First-principles data

1. [Co(HPO4)(H2O)5]⁺ in aqueous solution, octahedral, singlet, ligand bound by 1 phosphoryl O, protonated at phosphoryl O; ligand, in any protonation state: phosphate: ωB97M-V/SMD//B3LYP-D4 with no outer waters Wiberg bond order from Co to the ligand's phosphoryl O 0.49, lowest Co–O(H2O) WBI 0.29, largest Wiberg index between cobalt and any aqua ligand 0.39
2. aqueous [Co(H2PO4)(H2O)5]²⁺, octahedral, singlet, ligand bound by 1 phosphoryl O, protonated at phosphoryl O ×2; ligand, in any protonation state: phosphate: ωB97M-V/SMD//B3LYP-D4 with no outer waters Wiberg bond order from Co to the ligand's phosphoryl O 0.43, lowest Co–O(H2O) WBI 0.32, largest Wiberg index between cobalt and any aqua ligand 0.38
3. aqueous [Co(H2P2O7)(H2O)4], octahedral, quartet, ligand bound by 2 phosphoryl O, protonated at phosphoryl O ×2; ligand, in any protonation state: pyrophosphate: ωB97M-V/SMD//B3LYP-D4 with no outer waters Wiberg bond order from Co to the ligand's phosphoryl O 0.18, lowest Co–O(H2O) WBI 0.15, largest Wiberg index between cobalt and any aqua ligand 0.16